With r²SCAN+rVV10, we obtain for a surface Mo atom (bonded to 10 Mo, and to 2 C of the adsorbate; 0.1 Å above the adsorbate-free surface's top heavy atom) beside intact adsorbed aniline on pristine molybdenum (110) substrate (adsorbed at an areal density of 0.89/nm²) a length of the shortest molybdenum–molybdenum bond of 2.72 Å, a maximum Mo–Mo bond length of 3.16 Å, a distance from Mo to the nearest C atom of the adsorbate of 2.22 Å and a d_max(Mo–C) to the adsorbate of 2.58 Å.